First-principles data

When strontium dissolved at low concentration in Zr4GaC3 (space group P63/mmc) is calculated with PBEsol, the heat of solution of Sr on Zr's site is 1.06 eV, the heat of solution of Sr on Zr's site at saturation is 1.48 eV and the change of volume by one atom of Sr on Zr's site is 7.0 Å³.